Bi3S2SbSe2Te2 (space group Pm) | HSE06+D3 | mean bond length at the Sb site for 6-fold coordination: 2.942 Å | mean bond length at the Bi site for 6-fold coordination: 2.949 Å
P2Sb2Sc5Se (space group C2/m) | r2SCAN | mean bond length at the Sb site for 6-fold coordination: 2.864 Å | mean bond length at the P site for 6-fold coordination: 2.722 Å
Ga4Al2P4SbAs (space group Cmmm) | r2SCAN | mean bond length at the Sb site for 6-fold coordination: 2.704 Å
Sb2SSeTe (space group Pm) | HSE06+D3 | mean bond length at the Sb site for 6-fold coordination: 2.910 Å